Computed values

LDA run on polar orthorhombic (Pca21) Hf0.5Zr0.5O2 with La on 6.25% of the cation sites, Si on 3.12% of the cation sites and compensating vacancies on 1.56% of the O sites, stress-free, one quasi-random Zr15Hf14La2SiO63 cell (remark: not checked against measurements) finished: Hill bulk modulus = 205 GPa, Hill shear modulus = 93 GPa
r²SCAN run on BN (boron nitride) (F-43m), B-site Ti at the (111) ISF, charge state +1 (remark: not checked against measurements) finished: segregation energy (on the site nearest the fault plane, negative if bound, from the side of the polar fault on which the guest's energy is lower) = -0.468 eV
optB88-vdW//rev-vdW-DF2 run on the reaction NH2NH* → NHNH* + H* on Ru(0001) precovered with 11.8 O per nm², 1.02 nm² cell (remark: the same calculation in rev-vdW-DF2 missed its lab check on clean surfaces' barriers) finished: activation barrier from the adsorbed reactant = 1.69 eV, reverse activation barrier from the separately adsorbed products = 0.64 eV, energy of the transition state less that on the clean surface, both relative to the gas = 1.04 eV
r²SCAN run on AlAs (aluminium arsenide) (F-43m), lithium interstitial at an intrinsic-type stacking fault with (111) fault plane, charge state +1 finished: Bader charge of Li (on the lowest site in the fault) = 0.88 e, distance from Li to its nearest atom (on the lowest site in the fault) = 2.592 Å, Bader charge of Li (far from the fault) = 0.86 e, distance from Li to its nearest atom (far from the fault) = 2.482 Å
r²SCAN-D4//ωB97X-D3(BJ) run on electron-impact ion-pair formation from gas-phase SiH3(NiPr2) yielding SiH3⁻ and rearranged NiPr2⁺ (remark: not checked against measurements) finished: thermochemical threshold energy at 0 K = 7.35 eV
harmonic transition-state theory on rev-vdW-DF2 run on the reaction CCHCHCCHC* → CCHCHC* + CHC* on Si-terminated C49-TiSi2(021) (axes a < c < b) (remark: this method missed its lab check on barriers) finished: log10 of the forward rate constant in s⁻¹ (200 °C) = 1.1, log10 of the forward rate constant in s⁻¹ (300 °C) = 3.1, log10 of the forward rate constant in s⁻¹ (400 °C) = 4.5, log10 of the backward rate constant in s⁻¹ (300 °C, per site at unit coverages) = 5.7
ωB97M(2)//PBE0-D3(BJ) run on gas-phase reaction TiCl3(OEt) → TiCl3(OH) + C2H4 (remark: not checked against measurements) finished: activation enthalpy at 298 K (one step) = 223.0 kJ/mol
RPBE ΔSCF on r²SCAN+rVV10 geometries run on bare RuAl(110), surface Ru atom (bonded to 6 Al and 4 Ru, and to O of the adsorbate; 0.1 Å above the adsorbate-free surface's top heavy atom) beside intact adsorbed CO2, coverage 1.00 per nm² (remark: its lab check passed, but had no case like this) finished: core-level Ru 3d5/2 binding-energy shift (relative to the substrate's own line) = 0.18 eV
B2GP-PLYP-D3(BJ)//ωB97X-D3(BJ) run on gaseous Mo(dmae), name: (2-dimethylaminoethoxo)molybdenum (remark: the quartet is spin-contaminated, so the true gap may differ much) finished: electronic energy of the quartet relative to the sextet = 0.49 eV
r²SCAN+rVV10//rev-vdW-DF2 run on Ni(CH2CHCH2)(CH2CHCH)(a) → Ni(CH2CHCH2)(a) + CH2CHCH(a), NiSi(111), Ni/Si termination (remark: the same calculation in rev-vdW-DF2 missed its lab check) finished: activation barrier from the adsorbed reactant = 0.02 eV
HSE06 ΔSCF on r²SCAN+rVV10 geometries run on amorphous SiO2 surface with OH at an areal density of 4.1 nm⁻², C atom (in a molecule with no bond to the surface; bonded to O and Co; one of 2 alike) of intact adsorbed CoCp(CO)2, θ = 0.69 nm⁻² (remark: its lab check passed, but had no case like this; one small patch, and a learned potential made the glass; the surface is metastable, as it has a lower form) finished: core-level C 1s binding energy (from the vacuum level of the adsorbate-free surface, calibrated to one measured line) = 292.96 eV
r²SCAN+rVV10//rev-vdW-DF2 run on cyclo-CH2CH2CH2CH2CH2CH2CH2CH_ads at the Al/Ir-terminated IrAl(110) surface (remark: the same calculation in rev-vdW-DF2 missed its lab check) finished: formation energy (against CH4(g) and H2(g)) = 6.04 eV
CCSD(T)//ωB97X-D3(BJ) run on gaseous BuPO3H2, name: butylphosphonic acid (remark: not checked against measurements) finished: adiabatic ionization energy (the cation is rearranged) = 8.66 eV
RPBE//r²SCAN+rVV10 run on otherwise adsorbate-free GaN(11-20) surface, reaction H* + H* → H2(g) (recombinative desorption) at two bonded surface atoms (Ga-H and N-H), 1.14 nm² supercell (remark: r2SCAN+rVV10 missed its lab check on barriers) finished: activation barrier = 2.04 eV, reverse barrier (from the adsorbed products) = 1.09 eV
RPBE//r²SCAN+rVV10 run on otherwise H-saturated Si(110), reaction BCl3(g) → BCl2* + Cl* (dissociative adsorption) at two top atoms that surface each other across a trough (bare Si and bare Si), 1.25 nm² supercell (remark: not checked against measurements) finished: reaction energy (from the separated reactants to the product) = -1.43 eV
r²SCAN+rVV10//rev-vdW-DF2 run on the reaction Ni(tmeda)Cl2* + SiCl3* → Ni(tmeda)Cl* + SiCl4* on Si-terminated NiSi2(111), tmeda: tetramethylethylenediamine (remark: the same calculation in rev-vdW-DF2 missed its lab check; close to its periodic image, so may depend on the cell's size; the path may rise further; only an estimate, as no saddle converged) finished: activation barrier from the separately adsorbed reactants = 0.62 eV
r²SCAN ΔSCF on r²SCAN+rVV10 geometries run on clean TiN(100), N atom (bonded to H and 2 C, and to Ti of the surface) of intact adsorbed HNMe2, θ = 0.86 nm⁻² (remark: its lab check passed, but had no case like this) finished: initial-state part of the N 1s shift (relative to the substrate's own line) = 2.06 eV
PBE0-D3(BJ) run on gaseous B(CH2SiMe3)Cl2 finished: B-C distance (centre to ligand) = 1.528 Å, B-Cl distance (centre to ligand) = 1.759 Å, intrinsic atomic orbital charge on the central B = 0.22 e, Bader charge on the central B = 2.04 e
PBEsol on rescaled r²SCAN geometries run on RhSi (rhodium monosilicide) (Pnma), free-standing [001] nanowire (d = 0.62 nm), longitudinal transport at 300 K, one 14-atom Rh7Si7 unit per period (remark: not checked against measurements) finished: ballistic conductance = 1.06 G₀, ballistic conductance per cross-sectional area = 0.276 ×10¹⁵ S/m², ratio to the bulk's ballistic conductance per area = 1.15, ratio to the bulk's conductivity (at the same constant relaxation time) = 1.68
r²SCAN run on N-terminated rock-salt TiN(111)/fcc Cu(111) interface, layers listed bottom to top, 9:13 commensurate supercell, up to 0.8% strain, close-packed directions misaligned by 14° between successive crystals (remark: this method missed its lab check; an idealized interface) finished: work of adhesion (between the lower TiN and the upper Cu) = 1.87 J/m²
RPBE//rev-vdW-DF2 run on the reaction CCHCHCHCO* → CCHCHCHC* + O* on Rh(111) precovered with 7.9 O per nm², 1.01 nm² cell (remark: the layer rearranges into a higher form than its reference, and a lower one may exist; the barrier may be too high, as the path starts above the reactants' lowest state; the search may have missed a lower arrangement of the layer) finished: activation barrier from the adsorbed reactant = 1.90 eV, reverse activation barrier from the separately adsorbed products = 1.27 eV
r²SCAN run on amorphous indium gallium zinc oxide with an atomic ratio of In:Ga:Zn = 4:2:3, O atom (of a hydroxyl; neighbours Zn at 2.02 Å (which has 3 O), Zn at 2.06 Å (5 O), In at 2.29 Å (5 O); H at 0.978 Å; 0.98 Å from the defect) at interstitial H (charge -1; as a hydroxyl; nearest metals Zn at 2.3 Å, Zn at 2.3 Å, Zn at 2.5 Å, In at 2.7 Å and In at 3.1 Å) (remark: not checked against measurements; a learned potential made the glass; it may ionize in a larger cell; metals trap two of the electrons, and in HSE06 such forms are almost never as stable as charge +1; without the cell's charged background, about 0.2 eV higher per unit of positive charge; with the core hole its sign may differ) finished: initial-state O 1s binding-energy shift (relative to its element's mean in the defect-free film) = 0.84 eV, initial-state O 1s binding-energy shift (relative to the same atom without the defect) = 1.38 eV
LAK on r²SCAN geometries run on amorphous indium gallium zinc oxide with an atomic ratio of In:Ga:Zn = 2:1:3, In atom (bonded to 5 O; 3.24 Å from the defect) at an O vacancy holding one H (charge -1; as H on metal; the missing O was bonded to 2 In and 2 Zn; nearest metals Zn at 1.9 Å, In at 1.9 Å, Zn at 2.3 Å, In at 2.6 Å and Zn at 3.7 Å) (remark: such values missed their lab check, which had only other elements; a learned potential made the glass; it may ionize in a larger cell; metals trap two of the electrons, and in HSE06 such forms are almost never as stable as charge +1) finished: quadrupole coupling C_Q of ¹¹⁵In = -284 MHz
PBE0-D3(BJ)/SMD//B3LYP-D4 run on the aqueous oxidation of the Ge-Ge bond of Ge(GeH3)2(OH)-GeH3 (a cluster model of germanium) by H2O2, 3 further explicit waters, etchant at 1 mol/L, one-step oxidation (remark: this method missed its lab check; the change with temperature is unreliable; B3LYP-D4 and ωB97M-V disagree, so the saddle may be misplaced; ωB97M-V's barriers for Ge and SiGe are far above those from measured etch rates) finished: log10 of the Eyring rate per bond in s⁻¹ (80 °C, 1 mol/L of etchant) = -8.6
PBEsol run on P21/c HfO2 with 12.5% of the cations replaced by Eu, charge-balanced by O vacancies at 3.12% site concentration, fully relaxed Hf28Eu4O62 supercell, one special quasi-random structure (remark: not checked against measurements) finished: mean optical permittivity = 4.85
LAK on r²SCAN geometries run on amorphous In-Ga-Zn oxide (In:Ga:Zn = 2:1:2), Ga atom (bonded to 4 O; 2.73 Å from the defect) at interstitial H (charge +1; as a hydroxyl; nearest metals In at 2.5 Å, Ga at 2.7 Å, In at 2.7 Å, In at 2.9 Å and Ga at 2.9 Å) (remark: such values missed their lab check; a learned potential made the glass) finished: quadrupole coupling C_Q of ⁷¹Ga = -18.0 MHz
ωB97M-V//ωB97X-D3(BJ) run on gaseous WEtF4, name: ethyltetrafluorotungsten (remark: not checked against measurements) finished: adiabatic ionization energy = 8.31 eV
rev-vdW-DF2 run on adlayer of Me-amd on Ni-terminated δ-Ni2Si(100) (axes b < a < c), 1.05 nm² cell, Me-amd: N,N'-dimethylacetamidinate finished: work function (1.0 per nm²) = 3.75 eV, mean Bader charge per adsorbate (1.0 per nm²) = -0.64 e, work function (1.9 per nm²) = 3.09 eV, mean Bader charge per adsorbate (1.9 per nm²) = -0.68 e, work function (2.9 per nm²) = 2.85 eV, mean Bader charge per adsorbate (2.9 per nm²) = -0.62 e
r²SCAN on HSE06 geometries run on beta-trisilicon tetranitride (P6_3/m), antimony incorporated on the nitrogen sublattice, charge -1, spin 1/2, on the N site with 3 Si at a mean 1.74 Å, about Cs symmetry, nucleus: Sb with 3 Si at 2.36 to 2.39 Å, part of the defect, 2.36 Å from the atom with the most spin (remark: this charge is never the stable one; the isotropic part lacks core polarization; in a test radical the isotropic part was over 25% off the all-electron value) finished: isotropic ¹²¹Sb hyperfine coupling a = -32.7 MHz, axial ¹²¹Sb hyperfine coupling b (A∥ = a + 2b) = -4.46 MHz
r²SCAN+rVV10 run on vacuum-separated Hf0.5Zr0.5O2 (101) slab containing 5 cation planes and constructed from the tetragonal structure (space group P42/nmc), hkl for a 3.6 × 3.6 × 5.2 Å cell, Hf/Zr planes alternating, 4 × (O → NH) per face per 45 Å² (remark: not checked against measurements; sensitive to the arrangement of H) finished: mean bond length of NH bound to 3 cations (at the face with the higher vacuum level) = 2.30 Å, mean Bader charge of NH bound to 3 cations (at the face with the higher vacuum level) = -1.25 e, mean bond length of O bound to 4 cations (at the face with the higher vacuum level) = 2.20 Å, mean Bader charge of O bound to 4 cations (at the face with the higher vacuum level) = -1.35 e
r²SCAN run on amorphous indium-zinc oxide (1:5 In:Zn), Zn atom (with a share of the trapped electrons; neighbours O at 1.91, 1.98 and 2.00 Å; nearest metal Zn at 2.46 Å; 4.1 Å from the defect) at interstitial H (charge -1; as a hydroxyl; nearest metals Zn at 2.4 Å, Zn at 2.5 Å, Zn at 2.5 Å, Zn at 2.5 Å and Zn at 2.6 Å) (remark: not checked against measurements; a learned potential made the glass; it may ionize in a larger cell; metals trap two of the electrons, and in HSE06 such forms are almost never as stable as charge +1; without the cell's charged background, about 0.2 eV higher per unit of positive charge; with the core hole its sign may differ) finished: initial-state Zn 1s binding-energy shift (relative to its element's mean in the defect-free film) = 0.62 eV, initial-state Zn 1s binding-energy shift (relative to the same atom without the defect) = 0.57 eV
r²SCAN run on an O vacancy near the interface of Al2O3 on GaN(0001), 1.1 Å into the amorphous Al2O3 from interface 1, the Ga face, (0001), of GaN against Al2O3, at a site bonded to 2 Al + 1 Ga, Fermi level at the VBM of GaN, against O2 molecules (remark: one site in one model; not checked against measurements) finished: formation energy (charge 0) = 5.97 eV